First-principles data

1. KSr3Zn2 in No. 99: SevenNet-0 (machine-learned potential) lowest optical phonon at the zone centre (negative if imaginary) 21.72 cm⁻¹